| crystal | space group | case | measured | method | remark | result |
|---|---|---|---|---|---|---|
| MnPt5 | Cmmm | - | - | r2SCAN meta-GGA | - | average DOS within approximately ±0.2 eV of the Fermi level 0.803 states/eV per atom; near-EF spin polarization 19.77 %; highest spin magnetic moment among all atomic sites 3.929 Bohr magnetons |
| VGeO4 | Cmmm | - | - | SOGGA11 | doubtful: it includes the strain energy of another functional's geometry | ΔE relative to the I41md configuration -14.32 meV/atom |
| RbK2Yb3S6 | C2/m | - | - | SevenNet-l3i5 (machine-learned potential) | - | volume 27.9 Å^3/atom |
| CrPtF6 | P-1 | spins alternating (010) planes | - | SOGGA | - | total magnetic moment per atom 0.00 Bohr magnetons per atom |
| Pb2CdSnS4 | I4/mmm | - | - | PET-MAD-S 1.6 (machine-learned potential) | - | volume 24.8 Å^3/atom |
| Ta2IrCo3Ni2 | Cmmm | - | - | DFT (PBEsol) | - | average DOS within approximately ±0.2 eV of the Fermi level 0.640 states/eV per atom; near-EF spin polarization -43.17 %; shear modulus (VRH average) 141.8 GPa; modulus of elasticity (Hill average) 362.4 GPa; highest spin magnetic moment among all atomic sites 0.441 Bohr magnetons; νH 0.278 |
| Al5GaSb5As | P1 | - | - | HSE06 hybrid DFT | - | electron effective mass m* 0.17 m₀ |
| ordered RbTe0.75Se0.25 | Pm | under biaxial strain of +1.5% in the (001) plane | - | r2SCAN meta-GGA | doubtful | electron effective mass m* 0.91 m₀ |
| Pb4Zn2Se5Te | P-3m1 | - | - | DFT (PBEsol) | - | average DOS within approximately ±0.4 eV of the Fermi level 0.087 states/eV per atom; shear modulus (VRH average) 22.31 GPa; modulus of elasticity (Hill average) 59.38 GPa; stiffness matrix element C11 79.18 GPa; stiffness matrix element C12 47.94 GPa; stiffness matrix element C13 45.39 GPa |
| MnPdSb4 | P2/m | spins up-up-down-down | - | HSE06 hybrid DFT | doubtful: it includes the strain energy of another functional's geometry | relative total energy (ferromagnetic start = 0) -7.344 meV per Mn atom |
| C6H9N5Pd | P-1 | P = 4 GPa | - | rVV10 | doubtful | hole effective mass (harmonic mean over directions) 2.452 m₀ |
| Pb2SnS3 | Amm2 | -1.5% uniaxial deformation along [001], cell otherwise fixed | - | HSE06 hybrid DFT | - | calculated energy band gap 1.22 eV |
| B2 NiMn | - | under biaxial strain of +1% in the (001) plane | unstrained NiMn (L1_0, P4/mmm): band gap 0 eV (a metal, no gap) | PBEsol+SOC | - | calculated energy band gap 0.00 eV |
| Ru3Ni2Si5 | R-3m | - | - | DFT (PBEsol) | - | volume 12.0 Å^3/atom |
| AgZnBi | C2/m | - | - | HSE06 hybrid DFT | - | lowest zone-center optical phonon frequency (negative if imaginary) 38.47 1/cm |
| CrIr7 | Fm-3m | under biaxial strain of +3% in the (111) plane | - | PET-OMat-S (machine-learned potential) | - | strain-induced change in total energy 51.03 meV/atom; average in-plane normal stress (+ tensile, − compressive) 17.84 GPa |
| ordered CdSnS0.5Te1.5 | P4mm | in the Pb2Sn2STe3 lattice | - | v2-sregTM | - | calculated energy band gap 0.00 eV |
| W4Cr9 | R-3m | -2.4% biaxial strain in the (0001) plane | - | MACE-MPA-0 (machine-learned potential) | - | strain-induced change in total energy 18.55 meV/atom; average in-plane normal stress (+ tensile, − compressive) -9.960 GPa |
| La2Fe17 | R-3m | - | - | DFT (PBEsol) | - | ρ_calc 8.308 g cm⁻³; mean NN distance 2.443 Å; lattice constant a 8.355 Å; lattice parameter c 12.17 Å; ⟨dNN⟩ (La site, 19-fold coordination) 3.097 Å |
| MgZrPdHg | F-43m | - | - | r2SCAN meta-GGA | - | stiffness matrix element C44 47.34 GPa; νH 0.372; vL (polycrystal) 4.108 km/s; speed of sound (shear waves, polycrystal) 1.854 km/s; Debye temperature from elastic wave velocities 233.8 K |
| Sc3As2Se | P63/mmc | - | - | r2SCAN meta-GGA | - | lattice constant a 3.868 Å; lattice parameter c 19.15 Å; ρ_calc 4.867 g cm⁻³; mean NN distance 2.706 Å; smallest first-neighbour distance of selenium 2.839 Å; distance from Se to its farthest first-shell neighbor 2.839 Å |
| Mn3Ga4 | Immm | - | - | MACE-MPA-0 (machine-learned potential) | - | bulk modulus 83 GPa |
| ordered Ge0.8Si0.2C | Cm | uniaxial [010] strain of +1% | - | WC | doubtful | average DOS within approximately ±0.2 eV of the Fermi level 0.103 states/eV per atom |
| Ca8Ir | Fm-3m | - | - | DFT (PBEsol) | - | vL (polycrystal) 3.548 km/s; speed of sound (shear waves, polycrystal) 1.911 km/s; Debye temperature from elastic wave velocities 190.1 K |